Relaxed structures from a DFT study of a neutral Sc atom on In's site in clean InN(0001)-2×2 with In adatoms

They can include metastable forms and reference structures, such as a clean host or a free molecule. Learned potentials proposed many of the starting structures, and made any amorphous part.

A slab (B3F9H9In62N60Sc), relaxed in r2SCAN+rVV10 with the first 45 atoms held:
144
Lattice="12.2549 0 0 -6.1275 10.6131 0 0 0 30" pbc="T T F"
F 0.753 0.077 6
F 2.754 1.078 6
F 8.748 2.382 6
F 6.88 3.615 6
F 8.882 4.616 6
F 2.62 5.92 6
F 0.753 7.153 6
F 2.754 8.154 6
F -3.507 9.457 6
B 2.042 0 6.457
B 8.17 3.538 6.457
B 2.042 7.075 6.457
H 8.17 0 6.987
H -1.021 1.769 6.987
H 5.106 1.769 6.987
H 2.042 3.538 6.987
H -1.021 5.307 6.987
H 5.106 5.307 6.987
H -4.085 7.075 6.987
H -1.021 8.844 6.987
H 5.106 8.844 6.987
N 2.042 0 7.997
N 8.17 0 7.997
N -1.021 1.769 7.997
N 5.106 1.769 7.997
N 2.042 3.538 7.997
N 8.17 3.538 7.997
N -1.021 5.307 7.997
N 5.106 5.307 7.997
N -4.085 7.075 7.997
N 2.042 7.075 7.997
N -1.021 8.844 7.997
N 5.106 8.844 7.997
In 4.085 0 8.685
In 10.213 0 8.685
In 1.021 1.769 8.685
In 7.149 1.769 8.685
In -2.042 3.538 8.685
In 4.085 3.538 8.685
In 1.021 5.307 8.685
In 7.149 5.307 8.685
In -2.043 7.075 8.685
In 4.085 7.075 8.685
In -5.106 8.844 8.685
In 1.021 8.844 8.685
N 4.095 0.002 10.843
N 10.205 0.002 10.835
N 1.023 1.776 10.844
N 7.143 1.761 10.843
N -2.041 3.535 10.845
N 4.086 3.536 10.833
N 1.023 5.293 10.845
N 7.141 5.308 10.844
N -2.041 7.083 10.834
N 4.096 7.068 10.845
N -5.104 8.841 10.845
N 1.013 8.857 10.844
In 2.051 0.004 11.54
In -1.014 1.769 11.546
In 8.162 3.533 11.54
In -1.021 5.306 11.536
In 2.039 7.081 11.519
In 8.166 7.069 11.546
In 5.107 8.843 11.536
In 8.161 0.004 11.566
In 5.107 1.768 11.556
In 2.05 3.532 11.566
In 5.106 5.298 11.566
In -1.021 8.855 11.566
N 2.06 0.008 13.709
N 8.156 0.009 13.726
N -1.007 1.768 13.698
N 5.106 1.771 13.703
N 2.06 3.529 13.726
N 8.155 3.528 13.709
N -1.023 5.309 13.685
N 5.104 5.287 13.726
N 2.035 7.089 13.681
N 8.164 7.063 13.698
N 5.106 8.846 13.685
N -1.024 8.862 13.726
In 4.097 0.026 14.449
In 10.214 0.001 14.377
In 1.025 1.765 14.427
In 7.122 1.772 14.447
In 10.21 3.537 14.37
In 1.023 5.311 14.368
In 7.149 5.302 14.427
In -2.044 7.076 14.378
In 4.08 7.076 14.37
In -5.103 8.846 14.37
In 1.02 8.843 14.427
In 4.1 3.513 14.455
N 10.218 0 16.522
N -2.037 3.537 16.518
N 1.018 5.313 16.516
N -2.047 7.073 16.523
N 4.08 7.081 16.518
N 7.149 8.84 16.517
N 4.115 0.054 16.619
N 1.023 1.765 16.604
N 7.093 1.769 16.616
N 4.112 3.49 16.622
N 7.148 5.304 16.605
N 1.017 8.844 16.605
In 8.194 0.026 17.234
In 11.201 1.769 17.236
In 8.196 3.509 17.239
In 2.051 3.573 17.233
In -1.022 5.307 17.233
In 5.068 5.316 17.237
In 2.057 7.047 17.238
In -4.07 7.104 17.239
In -1.062 8.84 17.243
In 5.109 8.843 17.233
In -4.07 10.575 17.244
In 5.109 1.773 17.536
N -1.024 5.307 19.336
N 5.109 8.842 19.336
N 11.205 1.766 19.413
N 8.255 3.54 19.4
N 1.992 3.605 19.394
N 5.066 5.383 19.398
N 2.053 7.049 19.414
N -4.072 7.1 19.414
N -1.066 8.777 19.404
N -4.122 10.541 19.404
N 2.125 10.604 19.395
In 1.036 1.763 19.768
N 5.126 1.805 19.755
In 7.141 5.294 19.767
In 1.008 8.855 19.768
In 4.14 10.595 20.25
In -1.985 3.547 20.26
In 0.978 5.345 20.252
In -2.061 7.024 20.263
In 4.064 7.13 20.259
In 7.114 8.803 20.266
In 7.533 1.763 20.438
In 3.887 3.869 20.434
In -2.23 10.289 20.478
Sc 5.116 1.79 21.677
In -1.028 5.307 22.253
In 5.109 8.838 22.253

A slab (B3F9H9In62N60Sc), relaxed in r2SCAN+rVV10 with the first 45 atoms held:
144
Lattice="12.2549 0 0 -6.1275 10.6131 0 0 0 30" pbc="T T F"
F 0.753 0.077 6
F 2.754 1.078 6
F 8.748 2.382 6
F 6.88 3.615 6
F 8.882 4.616 6
F 2.62 5.92 6
F 0.753 7.153 6
F 2.754 8.154 6
F -3.507 9.457 6
B 2.042 0 6.457
B 8.17 3.538 6.457
B 2.042 7.075 6.457
H 8.17 0 6.987
H -1.021 1.769 6.987
H 5.106 1.769 6.987
H 2.042 3.538 6.987
H -1.021 5.307 6.987
H 5.106 5.307 6.987
H -4.085 7.075 6.987
H -1.021 8.844 6.987
H 5.106 8.844 6.987
N 2.042 0 7.997
N 8.17 0 7.997
N -1.021 1.769 7.997
N 5.106 1.769 7.997
N 2.042 3.538 7.997
N 8.17 3.538 7.997
N -1.021 5.307 7.997
N 5.106 5.307 7.997
N -4.085 7.075 7.997
N 2.042 7.075 7.997
N -1.021 8.844 7.997
N 5.106 8.844 7.997
In 4.085 0 8.685
In 10.213 0 8.685
In 1.021 1.769 8.685
In 7.149 1.769 8.685
In -2.042 3.538 8.685
In 4.085 3.538 8.685
In 1.021 5.307 8.685
In 7.149 5.307 8.685
In -2.043 7.075 8.685
In 4.085 7.075 8.685
In -5.106 8.844 8.685
In 1.021 8.844 8.685
N 4.093 0 10.846
N 10.211 0.002 10.834
N 1.018 1.778 10.843
N 7.145 1.761 10.846
N -2.036 3.536 10.845
N 4.084 3.54 10.836
N 1.02 5.296 10.846
N 7.142 5.313 10.843
N -2.043 7.078 10.834
N 4.094 7.072 10.846
N 7.148 8.837 10.845
N 1.016 8.852 10.841
In 2.042 0.003 11.531
In 8.167 3.54 11.531
In -1.021 5.306 11.546
In 2.041 7.078 11.527
In 5.107 8.844 11.546
In -1.017 1.77 11.554
In 5.106 1.769 11.552
In 2.042 3.534 11.562
In 5.109 5.305 11.562
In 8.167 7.072 11.554
In -1.018 8.846 11.556
In 2.039 10.611 11.556
N 2.04 0.007 13.698
N -1.014 1.768 13.71
N 5.104 1.772 13.707
N 2.043 3.53 13.723
N 8.165 3.543 13.698
N -1.022 5.308 13.698
N 5.113 5.302 13.723
N 2.038 7.084 13.692
N 8.168 7.069 13.71
N -1.015 8.846 13.712
N 5.106 8.846 13.698
N 2.038 10.608 13.712
In 4.083 0.002 14.396
In 10.212 -0.001 14.395
In 1.02 1.763 14.433
In 7.148 1.771 14.396
In 4.087 3.534 14.416
In 10.21 3.539 14.389
In 1.02 5.313 14.387
In 7.155 5.305 14.433
In -2.041 7.075 14.395
In 4.08 7.08 14.387
In -5.106 8.847 14.389
In 1.022 8.842 14.432
N 10.21 3.539 16.543
N 1.016 5.314 16.542
N -2.04 7.075 16.544
N 4.081 7.085 16.542
N -5.106 8.847 16.544
N 4.083 10.61 16.544
N 4.089 0.002 16.554
N 1.013 1.761 16.62
N 7.144 1.767 16.554
N 4.088 3.533 16.583
N 7.159 5.31 16.62
N 1.022 8.842 16.612
In 2.034 3.566 17.236
In 5.086 5.329 17.236
In 8.187 0.022 17.26
In 5.115 1.752 17.282
In 11.19 1.767 17.259
In 8.188 3.506 17.265
In -1.026 5.307 17.263
In -4.061 7.112 17.259
In 2.057 7.051 17.268
In -1.05 8.84 17.261
In 5.108 8.849 17.265
In -4.067 10.581 17.266
N 8.174 0.045 19.441
N 11.184 1.763 19.443
N 5.049 1.867 19.422
N 8.188 3.508 19.446
N 2.081 3.559 19.436
N -1.015 5.304 19.366
N 5.069 5.284 19.437
N 2.061 7.046 19.45
N -4.055 7.115 19.445
N 5.105 8.84 19.367
N -1.061 8.86 19.443
N -4.069 10.582 19.447
In 1.004 1.765 19.805
In 7.159 5.32 19.807
In 1.018 8.851 19.838
Sc 4.075 3.556 19.994
In 7.158 1.785 20.304
In -2.04 3.536 20.293
In 1.016 5.307 20.282
In -2.024 7.075 20.268
In 4.088 7.082 20.287
In 7.147 8.841 20.297
In -2.062 10.61 20.306
In 4.073 10.599 20.27
In 5.121 1.738 22.288
In -1.031 5.298 22.251
In 5.116 8.861 22.252

A slab (B3F9H9In62N60Sc, net moment 1 μB), relaxed in r2SCAN+rVV10 with the first 45 atoms held:
144
Lattice="12.2549 0 0 -6.1275 10.6131 0 0 0 30" pbc="T T F"
F 0.753 0.077 6
F 2.754 1.078 6
F 8.748 2.382 6
F 6.88 3.615 6
F 8.882 4.616 6
F 2.62 5.92 6
F 0.753 7.153 6
F 2.754 8.154 6
F -3.507 9.457 6
B 2.042 0 6.457
B 8.17 3.538 6.457
B 2.042 7.075 6.457
H 8.17 0 6.987
H -1.021 1.769 6.987
H 5.106 1.769 6.987
H 2.042 3.538 6.987
H -1.021 5.307 6.987
H 5.106 5.307 6.987
H -4.085 7.075 6.987
H -1.021 8.844 6.987
H 5.106 8.844 6.987
N 2.042 0 7.997
N 8.17 0 7.997
N -1.021 1.769 7.997
N 5.106 1.769 7.997
N 2.042 3.538 7.997
N 8.17 3.538 7.997
N -1.021 5.307 7.997
N 5.106 5.307 7.997
N -4.085 7.075 7.997
N 2.042 7.075 7.997
N -1.021 8.844 7.997
N 5.106 8.844 7.997
In 4.085 0 8.685
In 10.213 0 8.685
In 1.021 1.769 8.685
In 7.149 1.769 8.685
In -2.042 3.538 8.685
In 4.085 3.538 8.685
In 1.021 5.307 8.685
In 7.149 5.307 8.685
In -2.043 7.075 8.685
In 4.085 7.075 8.685
In -5.106 8.844 8.685
In 1.021 8.844 8.685
N 4.094 0 10.847
N 10.21 0.002 10.835
N 1.018 1.778 10.843
N 7.145 1.761 10.847
N -2.036 3.536 10.846
N 4.084 3.539 10.837
N 1.021 5.297 10.847
N 7.142 5.314 10.844
N -2.043 7.078 10.835
N 4.094 7.071 10.847
N 7.147 8.837 10.846
N 1.016 8.852 10.842
In 2.042 0.004 11.53
In 8.167 3.54 11.53
In -1.02 5.306 11.544
In 2.041 7.078 11.528
In 5.106 8.843 11.544
In -1.017 1.769 11.553
In 5.106 1.769 11.552
In 2.042 3.534 11.56
In 5.109 5.305 11.56
In 8.168 7.072 11.553
In -1.017 8.846 11.556
In 2.039 10.61 11.556
N 2.039 0.008 13.699
N -1.015 1.767 13.711
N 5.105 1.772 13.71
N 2.044 3.53 13.723
N 8.165 3.544 13.699
N -1.021 5.309 13.698
N 5.112 5.302 13.722
N 2.038 7.084 13.695
N 8.169 7.07 13.711
N -1.014 8.845 13.715
N 5.104 8.846 13.698
N 2.039 10.608 13.715
In 4.082 0.001 14.392
In 1.019 1.765 14.43
In 7.149 1.772 14.392
In -2.043 3.54 14.384
In 4.087 3.534 14.414
In 1.021 5.312 14.386
In 7.154 5.307 14.429
In -2.041 7.074 14.393
In 4.081 7.079 14.385
In -5.108 8.846 14.384
In 1.023 8.842 14.433
In 4.085 10.611 14.394
N -2.042 3.542 16.539
N 1.018 5.31 16.543
N -2.039 7.073 16.546
N 4.083 7.08 16.542
N 7.144 8.846 16.539
N 4.084 10.609 16.548
N 4.084 0 16.554
N 1.01 1.765 16.621
N 7.148 1.77 16.556
N 4.088 3.531 16.585
N 7.157 5.314 16.619
N 1.022 8.842 16.62
In 2.036 3.564 17.24
In 5.086 5.326 17.238
In 8.189 0.024 17.255
In 5.116 1.749 17.265
In 11.187 1.769 17.257
In 8.192 3.515 17.251
In -1.022 5.307 17.264
In 2.06 7.045 17.263
In -4.062 7.116 17.255
In -1.052 8.839 17.256
In 5.107 8.845 17.264
In -4.076 10.582 17.253
N 8.175 0.045 19.445
N 5.062 1.844 19.417
N 11.178 1.765 19.445
N 2.098 3.548 19.445
N 8.198 3.528 19.438
N -1.005 5.306 19.368
N 5.07 5.267 19.444
N 2.062 7.042 19.445
N -4.054 7.123 19.44
N 5.098 8.832 19.368
N -1.062 8.858 19.445
N -4.088 10.582 19.439
In 0.996 1.769 19.809
In 7.16 5.332 19.809
In 1.021 8.843 19.822
Sc 4.087 3.538 20.007
In 7.172 1.805 20.246
In -2.031 3.547 20.291
In 1.026 5.302 20.29
In -2.028 7.07 20.284
In 4.086 7.073 20.289
In 7.136 8.837 20.295
In -2.084 10.605 20.252
In 4.078 10.598 20.283
In 5.201 1.603 22.269
In -1.014 5.308 22.262
In 5.107 8.848 22.261

A slab (B3F9H9In62N60Sc), relaxed in r2SCAN+rVV10 with the first 45 atoms held:
144
Lattice="12.2549 0 0 -6.1275 10.6131 0 0 0 30" pbc="T T F"
F 0.753 0.077 6
F 2.754 1.078 6
F 8.748 2.382 6
F 6.88 3.615 6
F 8.882 4.616 6
F 2.62 5.92 6
F 0.753 7.153 6
F 2.754 8.154 6
F -3.507 9.457 6
B 2.042 0 6.457
B 8.17 3.538 6.457
B 2.042 7.075 6.457
H 8.17 0 6.987
H -1.021 1.769 6.987
H 5.106 1.769 6.987
H 2.042 3.538 6.987
H -1.021 5.307 6.987
H 5.106 5.307 6.987
H -4.085 7.075 6.987
H -1.021 8.844 6.987
H 5.106 8.844 6.987
N 2.042 0 7.997
N 8.17 0 7.997
N -1.021 1.769 7.997
N 5.106 1.769 7.997
N 2.042 3.538 7.997
N 8.17 3.538 7.997
N -1.021 5.307 7.997
N 5.106 5.307 7.997
N -4.085 7.075 7.997
N 2.042 7.075 7.997
N -1.021 8.844 7.997
N 5.106 8.844 7.997
In 4.085 0 8.685
In 10.213 0 8.685
In 1.021 1.769 8.685
In 7.149 1.769 8.685
In -2.042 3.538 8.685
In 4.085 3.538 8.685
In 1.021 5.307 8.685
In 7.149 5.307 8.685
In -2.043 7.075 8.685
In 4.085 7.075 8.685
In -5.106 8.844 8.685
In 1.021 8.844 8.685
N 10.21 -0.001 10.833
N 1.016 1.777 10.84
N 7.147 1.761 10.847
N -2.036 3.539 10.844
N 4.087 3.539 10.833
N 1.017 5.301 10.844
N 7.144 5.314 10.843
N -2.044 7.078 10.837
N 4.093 7.074 10.848
N 7.145 8.834 10.844
N 1.016 8.852 10.842
N -2.031 10.611 10.844
In 2.043 0 11.523
In -1.021 1.77 11.549
In 2.042 3.538 11.548
In 8.168 3.541 11.534
In 2.04 7.079 11.534
In 5.106 1.768 11.553
In -1.021 5.306 11.553
In 5.111 5.307 11.56
In 8.167 7.072 11.559
In -1.017 8.845 11.56
In 5.107 8.844 11.552
In 2.04 10.609 11.559
N 2.041 0.002 13.683
N -1.021 1.768 13.7
N 5.103 1.771 13.706
N 2.043 3.537 13.699
N 8.167 3.546 13.7
N -1.021 5.306 13.707
N 5.114 5.303 13.717
N 2.036 7.083 13.7
N 8.166 7.069 13.717
N -1.013 8.845 13.717
N 5.107 8.849 13.707
N 2.041 10.605 13.717
In 4.077 0.001 14.397
In 10.215 0.005 14.406
In 1.023 1.767 14.399
In 7.149 1.772 14.391
In 4.079 3.537 14.406
In 10.212 3.534 14.397
In 1.025 5.305 14.398
In 7.15 5.304 14.441
In -2.042 7.075 14.4
In 4.082 7.077 14.39
In 1.023 8.842 14.442
In -5.102 8.852 14.398
N 7.148 1.77 16.546
N 4.084 7.077 16.545
N 4.072 0.001 16.552
N 10.219 0.01 16.56
N 1.022 1.769 16.555
N -2.037 3.528 16.552
N 4.072 3.537 16.559
N 1.027 5.296 16.553
N 7.149 5.307 16.629
N -2.042 7.075 16.552
N 1.022 8.845 16.629
N -5.101 8.856 16.553
In 2.039 0.006 17.277
In 8.19 0.033 17.264
In -1.014 1.771 17.275
In 5.104 1.768 17.253
In 2.038 3.533 17.279
In 8.191 3.506 17.263
In -1.02 5.304 17.253
In 5.068 5.306 17.261
In 2.059 7.041 17.263
In -4.068 7.112 17.264
In -1.059 8.848 17.262
In 5.107 8.845 17.251
N 2.002 0.075 19.44
N -0.937 1.772 19.438
N 5.108 1.769 19.358
N 2.002 3.469 19.445
N -1.022 5.308 19.358
N 5.106 8.844 19.357
N 8.196 0.041 19.457
N 8.195 3.503 19.451
N 5.064 5.306 19.45
N 2.062 7.038 19.451
N -4.064 7.119 19.457
N -1.064 8.85 19.45
In 7.15 5.309 19.824
In 1.022 8.847 19.824
Sc 1.022 1.77 20.075
In 4.05 0.01 20.243
In 10.245 0.028 20.229
In -2.017 3.512 20.242
In 4.054 3.53 20.231
In 1.029 5.276 20.238
In -5.098 8.886 20.233
In 7.133 1.775 20.276
In -2.029 7.065 20.272
In 4.091 7.087 20.28
In 5.056 1.764 22.226
In -1.005 5.261 22.227
In 5.122 8.874 22.224

A slab (B3F9H9In62N60Sc, net moment 1 μB), relaxed in r2SCAN+rVV10 with the first 45 atoms held:
144
Lattice="12.2549 0 0 -6.1275 10.6131 0 0 0 30" pbc="T T F"
F 0.753 0.077 6
F 2.754 1.078 6
F 8.748 2.382 6
F 6.88 3.615 6
F 8.882 4.616 6
F 2.62 5.92 6
F 0.753 7.153 6
F 2.754 8.154 6
F -3.507 9.457 6
B 2.042 0 6.457
B 8.17 3.538 6.457
B 2.042 7.075 6.457
H 8.17 0 6.987
H -1.021 1.769 6.987
H 5.106 1.769 6.987
H 2.042 3.538 6.987
H -1.021 5.307 6.987
H 5.106 5.307 6.987
H -4.085 7.075 6.987
H -1.021 8.844 6.987
H 5.106 8.844 6.987
N 2.042 0 7.997
N 8.17 0 7.997
N -1.021 1.769 7.997
N 5.106 1.769 7.997
N 2.042 3.538 7.997
N 8.17 3.538 7.997
N -1.021 5.307 7.997
N 5.106 5.307 7.997
N -4.085 7.075 7.997
N 2.042 7.075 7.997
N -1.021 8.844 7.997
N 5.106 8.844 7.997
In 4.085 0 8.685
In 10.213 0 8.685
In 1.021 1.769 8.685
In 7.149 1.769 8.685
In -2.042 3.538 8.685
In 4.085 3.538 8.685
In 1.021 5.307 8.685
In 7.149 5.307 8.685
In -2.043 7.075 8.685
In 4.085 7.075 8.685
In -5.106 8.844 8.685
In 1.021 8.844 8.685
N 1.016 1.776 10.842
N 7.148 1.76 10.848
N -2.036 3.538 10.845
N 4.088 3.54 10.833
N 1.017 5.302 10.844
N 7.145 5.315 10.843
N -2.045 7.078 10.838
N 7.144 8.833 10.846
N 1.016 8.853 10.843
N -2.032 10.611 10.845
N 4.083 10.611 10.835
N 4.094 7.075 10.85
In -1.022 1.769 11.549
In 5.107 1.768 11.549
In 2.042 3.538 11.544
In 8.168 3.541 11.532
In -1.021 5.306 11.549
In 2.039 7.08 11.531
In -4.085 10.612 11.522
In 5.112 5.307 11.557
In 8.166 7.072 11.561
In -1.017 8.845 11.558
In 5.107 8.845 11.556
In 2.041 10.609 11.561
N 2.042 0 13.687
N 5.104 1.771 13.704
N 11.233 1.767 13.704
N 2.045 3.539 13.696
N 8.166 3.547 13.701
N -1.022 5.308 13.704
N 5.116 5.303 13.717
N 2.035 7.084 13.7
N 8.164 7.07 13.723
N -1.013 8.844 13.718
N 5.107 8.85 13.717
N 2.043 10.604 13.723
In 4.08 0.002 14.391
In 10.214 0.006 14.412
In 1.025 1.77 14.389
In 7.148 1.772 14.388
In 4.081 3.536 14.399
In 10.211 3.537 14.391
In 1.023 5.305 14.391
In 7.15 5.303 14.441
In -2.041 7.074 14.397
In 4.08 7.073 14.381
In 1.021 8.841 14.44
In -5.101 8.852 14.402
N 4.076 0.004 16.549
N 1.026 1.777 16.548
N 7.147 1.769 16.547
N -2.037 3.533 16.549
N 1.022 5.297 16.548
N 4.08 7.068 16.541
N 10.22 0.011 16.581
N 4.076 3.534 16.554
N 7.15 5.302 16.636
N -2.043 7.073 16.553
N 1.017 8.842 16.635
N -5.1 8.857 16.574
In 5.099 8.83 17.227
In 2.049 0.023 17.26
In 8.178 0.031 17.253
In -1.005 1.788 17.258
In 5.105 1.77 17.257
In 2.044 3.542 17.267
In 8.196 3.5 17.264
In -1.019 5.306 17.257
In 5.066 5.299 17.257
In 2.055 7.036 17.258
In -4.065 7.1 17.254
In -1.068 8.849 17.262
N 2.01 0.095 19.437
N -0.924 1.79 19.436
N 5.114 1.761 19.362
N 2.007 3.477 19.428
N -1.031 5.309 19.362
N 5.061 5.295 19.447
N 2.054 7.031 19.447
N 5.091 8.817 19.373
N 8.197 0.027 19.465
N 8.199 3.49 19.454
N -4.077 7.114 19.465
N -1.078 8.846 19.453
In 7.145 5.288 19.814
In 1.006 8.832 19.814
In 10.263 0.04 20.085
Sc 1.039 1.802 20.078
In -5.097 8.909 20.091
In 4.065 0.012 20.269
In 7.128 1.769 20.293
In -2.023 3.527 20.272
In 4.053 3.517 20.252
In 1.019 5.268 20.251
In 4.062 7.037 20.297
In -2.033 7.057 20.291
In 5.102 8.84 22.231
In 5.064 1.784 22.254
In -0.984 5.281 22.255

A slab (B3F9H9In62N60Sc), relaxed in r2SCAN+rVV10 with the first 45 atoms held:
144
Lattice="12.2549 0 0 -6.1275 10.6131 0 0 0 30" pbc="T T F"
F 0.753 0.077 6
F 2.754 1.078 6
F 8.748 2.382 6
F 6.88 3.615 6
F 8.882 4.616 6
F 2.62 5.92 6
F 0.753 7.153 6
F 2.754 8.154 6
F -3.507 9.457 6
B 2.042 0 6.457
B 8.17 3.538 6.457
B 2.042 7.075 6.457
H 8.17 0 6.987
H -1.021 1.769 6.987
H 5.106 1.769 6.987
H 2.042 3.538 6.987
H -1.021 5.307 6.987
H 5.106 5.307 6.987
H -4.085 7.075 6.987
H -1.021 8.844 6.987
H 5.106 8.844 6.987
N 2.042 0 7.997
N 8.17 0 7.997
N -1.021 1.769 7.997
N 5.106 1.769 7.997
N 2.042 3.538 7.997
N 8.17 3.538 7.997
N -1.021 5.307 7.997
N 5.106 5.307 7.997
N -4.085 7.075 7.997
N 2.042 7.075 7.997
N -1.021 8.844 7.997
N 5.106 8.844 7.997
In 4.085 0 8.685
In 10.213 0 8.685
In 1.021 1.769 8.685
In 7.149 1.769 8.685
In -2.042 3.538 8.685
In 4.085 3.538 8.685
In 1.021 5.307 8.685
In 7.149 5.307 8.685
In -2.043 7.075 8.685
In 4.085 7.075 8.685
In -5.106 8.844 8.685
In 1.021 8.844 8.685
N 4.094 0 10.845
N 10.21 0.002 10.834
N 1.018 1.777 10.842
N 7.145 1.761 10.845
N -2.036 3.536 10.845
N 4.085 3.538 10.834
N 1.02 5.297 10.845
N 7.143 5.313 10.842
N -2.043 7.079 10.834
N 4.094 7.072 10.845
N 7.148 8.837 10.845
N 1.016 8.853 10.842
In 2.043 0.003 11.533
In 8.167 3.539 11.533
In -1.021 5.306 11.546
In 2.04 7.079 11.528
In 5.107 8.844 11.546
In -1.017 1.769 11.554
In 5.107 1.768 11.555
In 2.042 3.534 11.558
In 5.109 5.305 11.558
In 8.167 7.072 11.554
In -1.018 8.847 11.559
In 2.038 10.612 11.558
N 2.041 0.007 13.698
N -1.013 1.767 13.709
N 5.105 1.771 13.706
N 2.043 3.531 13.714
N 8.164 3.542 13.698
N -1.022 5.308 13.698
N 5.112 5.302 13.715
N 2.037 7.084 13.692
N 8.167 7.068 13.709
N -1.016 8.845 13.716
N 5.106 8.846 13.697
N 2.039 10.609 13.714
In 4.082 0.002 14.406
In 10.213 -0.001 14.396
In 1.023 1.767 14.434
In 7.149 1.771 14.406
In 4.085 3.537 14.415
In 10.21 3.538 14.386
In 1.021 5.31 14.387
In 7.15 5.304 14.434
In -2.043 7.074 14.396
In 4.081 7.077 14.386
In -5.106 8.847 14.388
In 1.023 8.842 14.434
N -2.044 3.539 16.538
N 1.019 5.307 16.539
N -2.041 7.076 16.547
N 4.084 7.076 16.538
N -5.107 8.846 16.541
N 4.084 10.611 16.545
N 4.103 0.034 16.564
N 1.021 1.77 16.616
N 7.111 1.769 16.564
N 4.103 3.505 16.57
N 7.15 5.308 16.616
N 1.023 8.844 16.616
In 5.069 5.303 17.248
In -1.058 8.853 17.249
In 8.183 0.037 17.253
Sc 5.107 1.77 17.254
In 11.199 1.77 17.254
In 8.184 3.502 17.251
In 2.064 3.57 17.253
In -1.022 5.305 17.256
In 2.059 7.046 17.256
In -4.068 7.107 17.259
In 5.106 8.842 17.256
In -4.061 10.585 17.25
N 5.107 1.769 19.272
N 8.199 0.035 19.441
N 11.198 1.77 19.436
N 8.193 3.509 19.434
N 2.057 3.582 19.44
N -1.023 5.305 19.358
N 5.07 5.314 19.432
N 2.061 7.046 19.437
N -4.064 7.112 19.446
N -1.057 8.843 19.434
N 5.107 8.843 19.358
N -4.068 10.583 19.434
In 1.024 1.775 19.809
In 7.15 5.309 19.81
In 1.025 8.85 19.808
In 4.088 0.005 20.246
In 7.142 1.773 20.238
In 4.092 3.535 20.231
In -2.041 3.536 20.272
In 1.012 5.318 20.268
In -2.032 7.073 20.259
In 4.083 7.076 20.274
In -5.112 8.852 20.26
In 4.1 10.611 20.264
In 5.102 1.77 22.184
In -1.039 5.291 22.238
In 5.103 8.824 22.238

A slab (B3F9H9In62N60Sc), relaxed in r2SCAN+rVV10 with the first 45 atoms held:
144
Lattice="12.2549 0 0 -6.1275 10.6131 0 0 0 30" pbc="T T F"
F 0.753 0.077 6
F 2.754 1.078 6
F 8.748 2.382 6
F 6.88 3.615 6
F 8.882 4.616 6
F 2.62 5.92 6
F 0.753 7.153 6
F 2.754 8.154 6
F -3.507 9.457 6
B 2.042 0 6.457
B 8.17 3.538 6.457
B 2.042 7.075 6.457
H 8.17 0 6.987
H -1.021 1.769 6.987
H 5.106 1.769 6.987
H 2.042 3.538 6.987
H -1.021 5.307 6.987
H 5.106 5.307 6.987
H -4.085 7.075 6.987
H -1.021 8.844 6.987
H 5.106 8.844 6.987
N 2.042 0 7.997
N 8.17 0 7.997
N -1.021 1.769 7.997
N 5.106 1.769 7.997
N 2.042 3.538 7.997
N 8.17 3.538 7.997
N -1.021 5.307 7.997
N 5.106 5.307 7.997
N -4.085 7.075 7.997
N 2.042 7.075 7.997
N -1.021 8.844 7.997
N 5.106 8.844 7.997
In 4.085 0 8.685
In 10.213 0 8.685
In 1.021 1.769 8.685
In 7.149 1.769 8.685
In -2.042 3.538 8.685
In 4.085 3.538 8.685
In 1.021 5.307 8.685
In 7.149 5.307 8.685
In -2.043 7.075 8.685
In 4.085 7.075 8.685
In -5.106 8.844 8.685
In 1.021 8.844 8.685
N 10.212 0.003 10.835
N 1.017 1.777 10.841
N 7.145 1.76 10.845
N -2.034 3.535 10.846
N 4.083 3.54 10.834
N 1.02 5.298 10.845
N 7.143 5.314 10.841
N -2.043 7.076 10.834
N 4.093 7.073 10.845
N 7.147 8.837 10.845
N 1.017 8.851 10.841
N -2.036 10.612 10.846
In 2.04 0.005 11.533
In 5.106 1.769 11.549
In 8.168 3.54 11.529
In -1.019 5.306 11.549
In 2.04 7.077 11.531
In 5.107 8.844 11.547
In -1.016 1.769 11.56
In 2.04 3.534 11.561
In 5.109 5.306 11.557
In 8.168 7.072 11.555
In -1.018 8.845 11.555
In 2.04 10.61 11.555
N 2.035 0.01 13.701
N -1.011 1.766 13.718
N 5.105 1.772 13.702
N 2.04 3.53 13.717
N 8.166 3.545 13.694
N -1.021 5.309 13.702
N 5.114 5.304 13.713
N 2.037 7.083 13.696
N 8.168 7.068 13.711
N -1.014 8.843 13.71
N 5.105 8.846 13.699
N 2.039 10.606 13.711
In 4.082 0.001 14.388
In 1.023 1.767 14.448
In 7.15 1.772 14.391
In 4.088 3.538 14.407
In 10.209 3.539 14.388
In 1.021 5.313 14.398
In 7.151 5.304 14.434
In -2.042 7.075 14.4
In 4.082 7.077 14.388
In -5.107 8.845 14.39
In 1.022 8.842 14.435
In 4.084 10.611 14.399
N 4.084 -0.001 16.54
N 7.144 1.769 16.545
N 10.21 3.538 16.54
N 4.084 7.077 16.54
N 7.147 8.843 16.544
N 1.042 1.804 16.643
N 4.038 3.538 16.561
N 1.045 5.268 16.554
N 7.146 5.305 16.616
N -2.041 7.071 16.552
N 1.022 8.841 16.617
N 4.083 10.611 16.551
Sc 2.054 3.562 17.228
In 8.182 0.028 17.265
In 5.098 1.775 17.252
In 11.201 1.769 17.253
In 8.186 3.509 17.26
In -1.01 5.302 17.253
In 5.067 5.3 17.25
In 2.055 7.037 17.253
In -4.069 7.102 17.264
In -1.055 8.845 17.26
In 5.105 8.84 17.262
In -4.07 10.584 17.254
N 2.062 3.574 19.343
N 5.104 1.762 19.357
N 11.193 1.769 19.437
N 8.187 3.506 19.443
N -1.024 5.301 19.357
N 5.069 5.31 19.434
N 2.061 7.043 19.436
N -1.059 8.845 19.443
N 5.105 8.843 19.366
N -4.066 10.578 19.437
N 8.184 0.034 19.454
N -4.066 7.107 19.452
In 1.027 1.78 19.776
In 7.145 5.306 19.825
In 1.02 8.84 19.826
In 4.071 3.535 20.228
In 1.027 5.292 20.245
In 10.218 -0.001 20.262
In 7.138 1.777 20.267
In 10.211 3.535 20.276
In -2.033 7.068 20.261
In 4.081 7.073 20.275
In -5.109 8.85 20.27
In -2.048 10.61 20.281
In 5.08 1.78 22.228
In -1.001 5.292 22.229
In 5.1 8.833 22.243
